First-principles data

| formula | space group | method | remark | hole mass (harmonic mean over directions) [m_e] |
|---|---|---|---|---|
| NaBaPbNbO6 | F-43m, cubic | hybrid DFT (HSE06) | doubtful | 1.451 |